First-principles data

We ran r2SCAN + spin-orbit coupling on CaLaFeO$_{4}$ (I4mm, #107) and found that its magnetic anisotropy constant is 0.064 MJ/m³ and its magnetic anisotropy energy is 0.037 meV per magnetic atom. When the a-Ti$_{0.8}$Hf$_{0.2}$O$_{2}$/1L MoS$_{2}$ insulator-semiconductor interface is calculated with r2SCAN with hybrid band edges (remark: a learned potential made the glass; this method failed its lab check), the electron barrier is 0.582 eV. We ran r2SCAN+U+rVV10 on Tl$_{2}$CuHgCl$_{6}$ (C2/m, #12) and found that its field gradient Vzz (Hg) is -47.6 ×10²¹ V/m², its field gradient's asymmetry (Hg) is 0.18, its quadrupole coupling size (Hg) is 445 MHz and its highest NQR line (Hg) is 224 MHz. When Li$_{2}$FePd$_{3}$O$_{8}$ (R$\bar{3}$m, #166) is calculated with r²SCAN, the Curie temperature is 105 K, the mean field temperature is 122 K, the Curie Weiss temperature is 122 K, the spin wave stiffness is 145 meV Å² and the exchange stiffness is 1.5 pJ/m. We ran r²SCAN on Cu$_{2}$HgF$_{4}$ (C2/c, #15) and found that its field gradient Vzz (Hg) is -28.5 ×10²¹ V/m², its field gradient's asymmetry (Hg) is 0.08, its quadrupole coupling size (Hg) is 267 MHz and its highest NQR line (Hg) is 134 MHz. When NiFeTe$_{2}$ (P$\bar{4}$m2, #115) is calculated with r2SCAN + spin-orbit coupling, the orbital moments (spins along [110], Fe) is 0.110 μB. When holes in Hf$_{2}$TlC (P6$_{3}$/mmc, #194) is calculated with HSE06 + spin-orbit coupling, the highest power factor over relaxation time (300 K) is 1.3 ×10¹⁰ W/(m K² s), the highest power factor over relaxation time (600 K) is 3.5 ×10¹⁰ W/(m K² s) and the highest power factor over relaxation time (900 K) is 6.2 ×10¹⁰ W/(m K² s). When BiAsSe$_{3}$ (P2$_{1}$/m, #11) is calculated with r2SCAN + spin-orbit coupling (remark: The undoped crystal's own electrons and holes change the coefficient by 10 μV/K or more up to 10¹⁹ per cm³ at 600 K and up to 10²⁰ at 900 K, and the second set's often at heavier doping and lower temperature too. Those values hang on the gap, and on giving electrons and holes the same relaxation time. r2SCAN usually makes a gap too narrow. HSE06 gives these bands a gap of 0.67 eV), the undoped Seebeck coefficient (900 K) is 12 μV/K. We ran r2SCAN+U on CaY$_{3}$Ti$_{4}$O$_{12}$ (P1, #1) and found that its magnetic moment is 0.15 μB per atom. When CrFe$_{2}$ (P$\bar{3}$m1, #164) is calculated with r2SCAN + spin-orbit coupling, the orbital moments (spins along c, Fe) is 0.044 μB and the orbital moments (spins along a, Fe) is 0.047 μB. When CuAg$_{2}$Au (P4mm, #99) is calculated with r²SCAN, the field gradient Vzz (Au) is 4.57 ×10²¹ V/m² and the field gradient's asymmetry (Au) is 0.00. We ran r2SCAN+rVV10 with HSE06 band edges on the C (100) [Fd$\bar{3}$m]/ZnSe (100) [F$\bar{4}$3m] interface and found that its valence offset (film less substrate) is -0.09 eV and its conduction offset (film less substrate) is 2.87 eV. When Co incorporated on the Mg sublattice in MgGeTeO$_{6}$ (P$\bar{3}$1c, #163) is calculated with r2SCAN with HSE06 band edges, the classical barrier to nonradiative capture (electron capture at charge +1) is 1.97 eV. We ran r²SCAN on La$_{4}$RhAu (P4/mcc, #124) and found that its resistivity times mean free path along worst axis is 23.6 ×10⁻¹⁶ Ω m². We ran r2SCAN+rVV10 on hexagonal HgO and found that its field gradient Vzz (Hg) is -57.8 ×10²¹ V/m², its field gradient's asymmetry (Hg) is 0.16, its quadrupole coupling size (Hg) is 541 MHz and its highest NQR line (Hg) is 272 MHz. When Au (111) on a SiO$_{2}$ (111) (α-cristobalite type) substrate is calculated with r2SCAN+rVV10, the spacing is 2.82 Å. When holes in Ca$_{2}$NI (P6$_{3}$/mmc, #194) is calculated with r2SCAN + spin-orbit coupling, the highest power factor over relaxation time (300 K) is 9.9 ×10¹⁰ W/(m K² s) and the highest power factor over relaxation time (600 K) is 21 ×10¹⁰ W/(m K² s). When laitakarite (Bi$_{4}$Se$_{3}$) is calculated with r2SCAN+rVV10, the states at Fermi level with spin-orbit coupling is 0.07 per eV per atom. When a CdS (11$\bar{2}$0) [P6$_{3}$mc]/GeO$_{2}$ (10$\bar{1}$1) [P3$_{1}$21] junction is calculated with r2SCAN+rVV10, the work of separation is 0.38 J/m² and the interface dipole is -0.42 eV. We ran HSE on Ni incorporated on the W sublattice in ordered W$_{0.5}$Mo$_{0.5}$S$_{2}$ (Cmm2, #35) and found that its transition level below conduction band (-1/-2) is 0.49 eV. When Ca$_{2}$PtSi$_{2}$ (C2/m, #12) is calculated with r²SCAN, the field gradient Vzz (Pt) is 42.1 ×10²¹ V/m² and the field gradient's asymmetry (Pt) is 0.27. We ran r²SCAN on the Er/InGaP$_{2}$ (001) interface and found that its interface energy is -3.29 J/m². We ran r2SCAN+rVV10 on salesite Cu(IO$_{3}$)(OH) (temperature: 300 K) and found that its four phonon percent of heat carrying phonons scattering is 9 and its tunnelling percent of conductivity is 8. When C$_{10}$H$_{14}$CoN$_{8}$O$_{2}$ (C2/m, #12) is calculated with r2SCAN+rVV10 shifted to the HSE06 gap, the onset of direct absorption at 10 per μm is 6.02 eV.